DFT results

PET-OMAD-S (machine-learned potential) predicts that trigonal ordered In$_{1.5}$Ga$_{1.5}$N$_2$As (space group P3m1) ((10$\bar{1}$0) plane strained biaxially by -1%) has an energy relative to the unstrained cell of 1.799 meV/atom and a mean in-plane stress, positive in tension of -1.704 GPa.
DFT-r2SCAN gives Pb2NiWO6 (space group Fm-3m) (+2% uniaxial strain along [001], other dimensions held) (remark: doubtful) a mean electron mass of 2.07 electron masses.
DFT-PBE gives LiPb (space group Fd-3m) a density of states within about 0.2 eV of the Fermi level of 0.419 states/eV per atom.
DFT-PBE gives MgCdZnO3 (space group Imm2) (+3% uniaxial strain along [100]) (remark: without LO-TO splitting) a top optical phonon of 514 cm⁻¹.
DFT (LDA) gives tetragonal ordered PbZr$_{0.5}$Ti$_{0.5}$O$_3$ (space group P4/mmm) a volume of 12.9 Å³ per atom.
DFT-PBEsol gives Li7TaO6 (space group R3) a computed smallest direct gap of 4.719 eV.
DFT-r2SCAN predicts that NbRu3O8 (space group Cmmm) (at 6 GPa) has a density of states within about 0.4 eV of the Fermi level of 0.479 states/eV per atom.
DFT-PBEsol gives PbGe5C2 (space group P3m1) (at 8 GPa) a volume of 16.3 Å³ per atom.
DFT-PBEsol gives NaCrSe2 (space group R-3m) (+3% shear strain between [0001] and [1-100]) (remark: without LO-TO splitting) a top optical phonon of 266 cm⁻¹.
PBE0 gives cubic CsRbScTlCl$_6$ (space group F$\bar{4}$3m) a computed band gap of 5.20 eV.
DFT (LDA) gives orthorhombic NaNbO$_3$ (sodium niobium oxide) (space group Pna2$_1$) ((001) plane strained biaxially by +3%) a lattice constant a of 5.600 Å, a lattice constant b of 5.521 Å and a density of 4.656 g/cm³. In experiments on unstrained NaNbO3 (orthorhombic, Pbcm), the density is 4.55 g/cm³.
HSE06@PBE gives hexagonal ordered MoS$_{0.5}$Se$_{1.5}$ (space group P$\bar{6}$m2) a computed band gap of 0.83 eV.